formula  symmetry  case  functional  energy above the non-magnetic state per 12-atom cell [eV]
Al3Sc  Pm-3m  free-standing 0.8 nm diameter [100] nanowire, 12 atoms per repeat, as Al9Sc3, in a competing spin state with moments of up to 0.07 μB that sum to 0.22 μB  r2SCAN  -0.004